Calculated properties

Compound, Space group, Case, Functional, Remark, Result, experiment
trigonal Ni₃PtCo₂, P3m1, -, DFT-PBEsol, -, mean atomic volume 11.5 Å³ per atom, -
IrPtSi2, Pmc21, 3 + 3 superlattice, HSEsol, -, electronic density of states near the Fermi level (within about 0.4 eV) 0.159 states/eV per atom, -
orthorhombic ordered Al₀.₅In₀.₅Se, Pmmn, "superlattice, 2/2 stacking", DFT-r2SCAN, -, mean atomic volume 24.8 Å³ per atom, -
cubic LaAlO3, Pm-3m, -, DSH, -, median of the energy distribution of optical transitions 11.58 eV, -
tetragonal Sn₂AuPdCu₂, I4mm, "superlattice, 1/1 stacking", MACE-MPA-0 (machine-learned potential), -, Debye temperature (elastic) 195.9 K, -
orthorhombic Sn₂Pd₃Ni₃, Pmm2, "superlattice, 1/1 stacking", MACE-MPA-0 (machine-learned potential), -, mean atomic volume 14.8 Å³ per atom, -
ZrGaSn2, I4/mmm, -, DFT-PBEsol, -, formation energy -0.31 eV/atom, -
orthorhombic ZnZrHfN, Amm2, "superlattice, 1/1 stacking", PET-OMat-S (machine-learned potential), -, bulk modulus K 138 GPa, -
orthorhombic MoReVNbB₄, Amm2, "superlattice, 2/2 stacking", PET-OMAD-S (machine-learned potential), -, bulk modulus K 274 GPa, -
orthorhombic Ga₃In₃P₄As₂, C222, "superlattice, 2/2 stacking", MS2, doubtful: it includes the strain energy of another functional's geometry, formation energy -0.29 eV/atom, -
rhombohedral LaCsS₂, R3̄m, -, DFT-HSE06, doubtful, hole effective mass (harmonic mean over directions) 0.740 mₑ, -
orthorhombic Co₃Ir, Imm2, -, DFT-PBEsol, -, mean atomic volume 11.5 Å³ per atom, -
trigonal Al₃Pt₂, P3̄m1, -, DFT-HSE06, -, computed bandgap 0.00 eV, -
TaMoVCrC2, Pm, 1 + 1 superlattice, OFR2, -, electronic density of states near the Fermi level (within about 0.4 eV) 0.668 states/eV per atom, -
zircon-type TiSiO₄, -, -, DFT-PBEsol, -, mean atomic volume 9.7 Å³ per atom, -
ScInAl2Sb4, P3m1, 1 + 1 superlattice, DFT-HSE06, -, computed bandgap 0.00 eV, -
HP3-SiS₂, -, -, GW (G0W0@r2SCAN), -, computed bandgap 4.71 eV, -
tetragonal Pd₂IrFeLa₂Sb₄, P4mm, "superlattice, 1/1 stacking", WC, doubtful: it includes the strain energy of another functional's geometry, formation energy -0.75 eV/atom, -
trigonal PbSnTe₂, P3̄m1, "superlattice, 1/1 stacking", DFT (LDA), -, mean atomic volume 31.6 Å³ per atom, -
monoclinic CuLaBaS₃, P2₁/m, -, DFT-r2SCAN, -, m_e* 0.61 mₑ, -
monoclinic AlLaTeSe, Pm, "superlattice, 1/1 stacking", M11-L, -, computed bandgap 1.16 eV, -
monoclinic SrO₂, C2/c, -, DFT-HSE06, -, formation energy -1.98 eV/atom, SrO2 (I4/mmm): formation enthalpy = -153.6 kcal/mol (298 K)
cubic Co₄NbMn, F4̄3m, "superlattice, 1/1 stacking", OFR2, -, computed bandgap 0.00 eV, -
trigonal ordered Mg₀.₅Zn₀.₅S, P3m1, "superlattice, 2/2 stacking", mTASK, -, m_e* 0.32 mₑ, -